Calculated properties

Q: What does r²SCAN give for substitutional W on the In site complexed with a Ga vacancy (W_{In}–V_{Ga}) in InGaZnO4 [P2/m] (cation-ordered structure, In site coordinated by 6 O, average distance 2.19 Å, total magnetic moment 2 μB for q = +2 and 1 μB for q = +1) (remark: one charge would lose its carrier to a band; such values missed their lab check)?
A: The 1D effective phonon energy ħΩ, charge +2, +2/+1 CCD is 20 meV, the energy released on relaxing charge state +1 from the equilibrium geometry of charge state +2 to its own is 0.46 eV, the electron–phonon coupling strength (Huang–Rhys factor) in charge state +1, from the geometry of charge state +2 is 14, the 1D effective phonon energy ħΩ, charge +1, +2/+1 CCD is 20 meV and the emission linewidth at 0 K for electron capture by the +2 charge state is 0.35 eV.